{"formula": "Cd4TlP3", "sg": "P4/mmm, tetragonal", "xc": "DFT (r2SCAN)", "net magnetization [Bohr magnetons per atom]": 0.00}